r2SCAN+rVV10 run on (0001)-oriented β-Si3N4 covered by NH2 and NH species at respective areal densities of 6.0 and 6.0 per nm², etch step (*N)2ZrF2 + HF(g) → (*N)ZrF3 + *NH (HF breaking the Zr-N back bond; once the site has reacted with 1 HF; Zr in place of the reacting Si atom; the site also has a dative bond to *NH; the site also has a dative bond to *NH2), computational cell spanning 1.50 nm² in the surface plane finished: length of the new Zr-F bond in the product = 1.98 Å, length of the new N-H bond in the product = 1.02 Å